First-principles data

[r2SCAN meta-GGA] CsMn2O8P2 in I-4, no. 82 (remark: the magnetic order is undecided): net magnetic moment μ = 0.69 μB/atom